Computed values

The (100) surface of BaLaAgTe2S (space group Cmcm) (ending in BaLaAgTe2S over BaLaAgTe2S, from the bulk band edges) was studied in r2SCAN+rVV10, where its ionization potential equals 4.6 eV.
Within DFT (r2SCAN), cubic GaCo4CuS8 (110) (space group F-43m) (terminated by 2 S over 2 Co, from the bulk band edges) is found to have an ionization potential of 6.1 eV.
Within r2SCAN+U, orthorhombic Ti2GdO5 (100) (space group Pbam) (terminated by 2 O over Gd, from the bulk band edges) is found to have an ionization potential of 3.5 eV.
monoclinic CoAgF5 (110) (space group C2/c) (terminated by half a plane of F over F and 2 Ag, from the bulk band edges) was studied in hybrid DFT (HSE06), where its ionization potential equals 9.8 eV.
Within hybrid DFT (HSE06), tetragonal Zn3MgS4 (110) (space group I-42m) (terminated by MgZnS2 over Zn2S2, from the bulk band edges) is found to have an ionization potential of 6.7 eV.
Within hybrid DFT (HSE06), orthorhombic Ca3SrTe4 (221) (space group Cmmm) (terminated by Ca2Te2 over SrCaTe2, from the bulk band edges) is found to have an ionization potential of 5.0 eV.
The (110) surface of Mg3P2 (space group Ia-3) (ending in Mg3P over 2 P, from the bulk band edges) was studied in hybrid DFT (HSE06), where its ionization potential equals 5.4 eV.
The (11-20) surface of FeAuF6 (space group R-3) (ending in F over F and F, from the bulk band edges) was studied in r2SCAN+U, where its ionization potential equals 9.0 eV.
monoclinic calcium gallate (001) (terminated by 2 O over O, O, Ga, Ga, CaGa and Ga, from the bulk band edges) was studied in hybrid DFT (HSE06), where its ionization potential equals 8.4 eV.
The (010) surface of Ni3Mo2O8(SeO3) (space group P-1) (ending in Ni3O8 over 2 Mo, from the bulk band edges) was studied in hybrid DFT (HSE06), where its ionization potential equals 7.1 eV.
orthorhombic Ti2Mg2BaO7 (110) (space group Imm2) (terminated by half a plane of O over MgO, from the bulk band edges) was studied in DFT (r2SCAN), where its ionization potential equals 6.4 eV.
The (010) surface of PrMoO4Br (space group P-1) (ending in O over Br, from the bulk band edges) was studied in hybrid DFT (HSE06) (remark: 4f levels left out), where its ionization potential equals 7.8 eV.
Within hybrid DFT (HSE06), orthorhombic silver metagermanate (100) (space group Cmc21) (terminated by AgO over GeO, from the bulk band edges) is found to have an ionization potential of 6.5 eV.
orthorhombic CuBiO3 (011) (space group Pnma) (terminated by half a plane of O over half a plane of Cu, half a plane of O and Bi, from the bulk band edges) was studied in hybrid DFT (HSE06), where its ionization potential equals 7.0 eV.
Within hybrid DFT (HSE06), monoclinic sodium hydrogen selenate (011) (space group P21/c) (terminated by O over O and O, from the bulk band edges) is found to have an ionization potential of 9.1 eV.
orthorhombic In4Se3S (010) (space group Pmn21) (terminated by 2 In over 2 Se, from the bulk band edges) was studied in r2SCAN+rVV10, where its ionization potential equals 5.1 eV.
Within hybrid DFT (HSE06), orthorhombic Bi2MgBa2 (100) (space group Cmc21) (terminated by Bi2MgBa2 over Bi2MgBa2, from the bulk band edges) is found to have an ionization potential of 3.8 eV.
A-site-ordered perovskite Mn4Cu3CaO12 (100) (terminated by 2 O over 2 O and 4 Mn, from the bulk band edges) was studied in hybrid DFT (HSE06), where its ionization potential equals 7.6 eV.
triclinic sodium bichromate (101) (space group P-1) (terminated by O over NaO2, from the bulk band edges) was studied in DFT (r2SCAN), where its ionization potential equals 7.7 eV.
Within hybrid DFT (HSE06), monoclinic Y2Si9B36C (20-1) (space group Cm) (terminated by half a plane of Y over Si, from the bulk band edges) is found to have an ionization potential of 5.2 eV.
Within hybrid DFT (HSE06), monoclinic sulphur trioxide (001) (space group P21/c) (terminated by O over O and SO, from the bulk band edges) is found to have an ionization potential of 10.6 eV.
triclinic Na2KP3O9 (100) (space group P-1) (terminated by O over KO2, from the bulk band edges) was studied in DFT (r2SCAN), where its ionization potential equals 7.1 eV.
Within hybrid DFT (HSE06), the (001) surface of AgCuAl2S4 (space group I-42m) (ending in Ag (out of AgCu) over 2 S, from the bulk band edges) is found to have an ionization potential of 5.1 eV.
Within hybrid DFT (HSE06), tetragonal AlCd2AgSe4 (101) (space group I-42m) (terminated by half a plane of Ag over Se, from the bulk band edges) is found to have an ionization potential of 6.3 eV.
rhombohedral Sr7ZrB6O18 (11-20) (space group R-3) (terminated by O over half a plane of Sr and Sr, from the bulk band edges) was studied in hybrid DFT (HSE06), where its ionization potential equals 5.2 eV.
monoclinic Cr2NiS4 (100) (space group C2/m) (terminated by half a plane of Ni over S, from the bulk band edges) was studied in DFT (r2SCAN), where its ionization potential equals 5.8 eV.
Within hybrid DFT (HSE06), rhombohedral SrBaSeS (10-11) (space group R3m) (terminated by half a plane of Se over Ba, from the bulk band edges) is found to have an ionization potential of 5.4 eV.
tetragonal Ba3GeO5 (100) (space group P4/ncc) (terminated by Ba over O, from the bulk band edges) was studied in hybrid DFT (HSE06), where its ionization potential equals 4.0 eV.
Within hybrid DFT (HSE06), tetragonal MoLa2O5 (101) (space group I4/m) (terminated by O over La, from the bulk band edges) is found to have an ionization potential of 4.4 eV.
tetragonal CdHgMg2Se4 (101) (space group I-42m) (terminated by half a plane of Hg over Se, from the bulk band edges) was studied in r2SCAN+rVV10, where its ionization potential equals 6.2 eV.
Within r2SCAN+U, triclinic SnMnF4 (1-11) (space group P-1) (terminated by F over F and F, from the bulk band edges) is found to have an ionization potential of 6.5 eV.
Within hybrid DFT (HSE06), the (201) surface of stibnite Sb2S3 (space group Pnma) (ending in half a plane of S over S (out of SbS), Sb (out of SbS), Sb and S, from the bulk band edges) is found to have an ionization potential of 6.1 eV.